Computed values

With r²SCAN, we obtain for Ca2Fe2Co3C4 in Fmmm an interband part of Im ε(ω) at a photon energy of 0.5 eV of 15, an interband part of Im ε(ω) at a photon energy of 0.75 eV of 16, an interband part of Im ε(ω) at a photon energy of 1 eV of 25, an interband part of Im ε(ω) at a photon energy of 1.25 eV of 26, an interband part of Im ε(ω) at a photon energy of 1.5 eV of 23 and an interband part of Im ε(ω) at a photon energy of 2 eV of 21. With r²SCAN, we obtain for ScGaAl in P63/mmc, no. 194 an interband part of Im ε(ω) at a photon energy of 0.5 eV of 22, an interband part of Im ε(ω) at a photon energy of 0.75 eV of 23, an interband part of Im ε(ω) at a photon energy of 1 eV of 31, an interband part of Im ε(ω) at a photon energy of 1.25 eV of 31, an interband part of Im ε(ω) at a photon energy of 1.5 eV of 27 and an interband part of Im ε(ω) at a photon energy of 2 eV of 19. Calculations on ScHfFe4 in F-43m, no. 216 with r²SCAN yield an interband part of Im ε(ω) at a photon energy of 3 eV of 14 and an interband part of Im ε(ω) at a photon energy of 5 eV of 8.1. With r²SCAN, we obtain for WRh6Pt2 in C2/m, no. 12 an interband part of Im ε(ω) at a photon energy of 0.5 eV of 222, an interband part of Im ε(ω) at a photon energy of 0.75 eV of 134, an interband part of Im ε(ω) at a photon energy of 1 eV of 92, an interband part of Im ε(ω) at a photon energy of 1.25 eV of 65, an interband part of Im ε(ω) at a photon energy of 1.5 eV of 53 and an interband part of Im ε(ω) at a photon energy of 2 eV of 38. Calculations on anti-cotunnite magnesium stannide with r²SCAN yield an interband part of Im ε(ω) at a photon energy of 3 eV of 23 and an interband part of Im ε(ω) at a photon energy of 5 eV of 3.5. Calculations on YbZr4S8 in R-3m, no. 166 with r²SCAN yield an interband part of Im ε(ω) at a photon energy of 3 eV of 6.6 and an interband part of Im ε(ω) at a photon energy of 5 eV of 5.3. With r²SCAN, we obtain for Ca2Cu2In in Cmmm an interband part of Im ε(ω) at a photon energy of 3 eV of 7.0 and an interband part of Im ε(ω) at a photon energy of 5 eV of 3.7. Calculations on Ba3Mg2Zn4 in C2/m, no. 12 with r²SCAN yield an interband part of Im ε(ω) at a photon energy of 3 eV of 5.1 and an interband part of Im ε(ω) at a photon energy of 5 eV of 3.4. With r²SCAN, we obtain for Ti5Bi in P-62m, no. 189 an interband part of Im ε(ω) at a photon energy of 0.5 eV of 48, an interband part of Im ε(ω) at a photon energy of 0.75 eV of 38, an interband part of Im ε(ω) at a photon energy of 1 eV of 45, an interband part of Im ε(ω) at a photon energy of 1.25 eV of 34, an interband part of Im ε(ω) at a photon energy of 1.5 eV of 28 and an interband part of Im ε(ω) at a photon energy of 2 eV of 24. Calculations on Zr6AuSb2 in P-62m, no. 189 with r²SCAN yield an interband part of Im ε(ω) at a photon energy of 3 eV of 12 and an interband part of Im ε(ω) at a photon energy of 5 eV of 8.3. With r²SCAN, we obtain for Heusler ScCo2Ga an interband part of Im ε(ω) at a photon energy of 3 eV of 13 and an interband part of Im ε(ω) at a photon energy of 5 eV of 11. With r²SCAN, we obtain for ZrPd6Cu5 in Cmmm, no. 65 an interband part of Im ε(ω) at a photon energy of 0.5 eV of 51, an interband part of Im ε(ω) at a photon energy of 0.75 eV of 39, an interband part of Im ε(ω) at a photon energy of 1 eV of 26, an interband part of Im ε(ω) at a photon energy of 1.25 eV of 29, an interband part of Im ε(ω) at a photon energy of 1.5 eV of 29 and an interband part of Im ε(ω) at a photon energy of 2 eV of 25. Calculations on CaSn2Bi2 in R-3m with r²SCAN+rVV10 yield an interband part of Im ε(ω) at a photon energy of 0.5 eV of 19, an interband part of Im ε(ω) at a photon energy of 0.75 eV of 24, an interband part of Im ε(ω) at a photon energy of 1 eV of 23, an interband part of Im ε(ω) at a photon energy of 1.25 eV of 25, an interband part of Im ε(ω) at a photon energy of 1.5 eV of 27 and an interband part of Im ε(ω) at a photon energy of 2 eV of 39. With r²SCAN, we obtain for Sc2ZrNiAu2Al3 in Amm2, no. 38 an interband part of Im ε(ω) at a photon energy of 3 eV of 12 and an interband part of Im ε(ω) at a photon energy of 5 eV of 8.5. With r²SCAN, we obtain for V5W2Ir in I4/mmm, no. 139 an interband part of Im ε(ω) at a photon energy of 3 eV of 25 and an interband part of Im ε(ω) at a photon energy of 5 eV of 12. With r²SCAN+rVV10, we obtain for Ba2Sb in I4/mmm an interband part of Im ε(ω) at a photon energy of 3 eV of 8.5 and an interband part of Im ε(ω) at a photon energy of 5 eV of 6.6.